First-principles data

crystal & space group & case & method & remark & result \\
\hline
ferroelectric orthorhombic HfO₂ & - & substitutional In impurity at the Hf site (In_Hf), M_tot = 0 μ_B at q = -1, M_tot = 1 μ_B at q = -2 & r2SCAN & one charge is never the lowest (negative U); one charge would lose its carrier to a band & mass-weighted lattice relaxation ΔQ between the -1 and -2 charge states 1.56 amu^½ Å; maximum atomic displacement between charge states -1 and -2 0.16 Å \\
α-cristobalite SiO₂(101) surface with 4.9 single silanol groups per nm² & - & band of the O-H stretch of hydrogen-bonded OH bonded to Si (the higher in wavenumber of 2 such; one mode per cell) at the reacting site after the step O-Ru(C5H5)(CO)2* + H2O → O-Ru(OH)(CO)2* + CpH (earlier: RuCpEt(CO)2 binds at O-H and loses Et as C2H6), lateral cell size 1.6 nm² & rev-vdW-DF2 & such values missed their lab check in r2SCAN+rVV10; the product may have lower forms & harmonic vibrational frequency 3469 cm^-1 \\
reaction Ru(CH2CHCH2)2(cod)* → Ru(CH2CHCH2)(CH2CHCH)(cod)* + H* on Ru(0001) precovered with 7.5 NH per nm² & - & 1.59 nm² cell, cod: 1,5-cyclooctadiene & harmonic transition-state theory on rev-vdW-DF2 & this method missed its lab check on clean surfaces' barriers; the layer has a lower arrangement that the search missed; may be too fast, as any rise to the separated fragments isn't counted & decadic logarithm of the forward rate coefficient in s⁻¹ at 200 °C 12.5; decadic logarithm of the forward rate coefficient in s⁻¹ at 300 °C 12.5; decadic logarithm of the forward rate coefficient in s⁻¹ at 400 °C 12.5 \\
Ir(CO)2 adsorbed on Si-terminated IrSi(011) (axes b < a < c) precovered with 15.3 Si per nm² & - & 1.57 nm² cell & r2SCAN+rVV10//rev-vdW-DF2 & the same calculation in rev-vdW-DF2 missed its lab check on clean surfaces; the surface itself rearranges; the layer rearranges into a lower form than its reference; an adsorbed state may be short-lived; the layer is metastable & formation energy referenced to solid Ir and gas-phase CH₄, H₂O and H₂ 1.95 eV; ΔΔE_ads vs. clean surface (positive = weaker binding) -0.53 eV \\
RhSi & Pnma & I trapped at a vacancy of Si, I next to 6 Rh and 4 Si, including the vacancy's formation, I taken from HI with release of H2, removed Si referred to the pure element & PBEsol on rescaled r2SCAN geometries & not checked against measurements & solution energy E_sol excluding zero-point energy 3.64 eV; solution energy including r2SCAN zero-point energy 3.66 eV \\
amorphous MgSiO₃ with one added Ni atom & - & midgap Fermi level & r2SCAN & not checked against measurements; a learned potential made the glass & preferred charge state 1 e \\
cubic Y₂O₃ & Ia-3 & pair made of a substitutional F impurity at the O site and a substitutional F impurity at the O site (F_O–F_O), charge -1, spin 1/2, about C1 symmetry, nucleus: Y with 6 O at 2.25 to 2.37 Å, 3.67 Å from the atom with the most spin & HSE06 & hardly checked against measurements for such a metal; the orbital term is left out, and may be large; the isotropic part lacks core polarization & ⁸⁹Y isotropic hyperfine coupling constant -19.3 MHz; anisotropic ⁸⁹Y hyperfine parameter b (A∥ = a + 2b) -2.89 MHz \\
splitting of SiH₃SiH* into SiH₃* and SiH* on the scandium/silicon-terminated (010) face of ScSi (c the shortest axis, b the longest) & - & - & optB88-vdW//rev-vdW-DF2 & not checked against measurements & ΔEr (each adsorbed species calculated separately) -0.41 eV \\